First-principles data

Formula	Symmetry	Case	Method	Result
half-Heusler ZrRhSb	-	(110) biaxial strain, ε = +0.5%	PET-MAD-S 1.6 (machine-learned potential)	energy relative to the unstrained cell 0.758 meV/atom; mean in-plane stress, positive in tension 1.153 GPa
Tl$_6$WO$_{12}$	R$\bar{3}$	-	DFT (PBEsol)	volume 13.6 Å³/atom
Ge$_2$Y$_2$S$_5$	P$\bar{3}$m1	-	rVV10	elastic constant C13 21.88 GPa; elastic constant C33 56.52 GPa; elastic constant C44 11.64 GPa; Poisson's ratio (Hill average) 0.288
Rb$_3$SeO$_4$F	P$\bar{4}$3m	-	HSE06 hybrid DFT	computed smallest direct gap 5.979 eV